{"formula": "tetragonal B2CSe", "sg": "I-42d", "xc": "GGA-PBEsol", "average electron effective mass [m₀]": 0.32}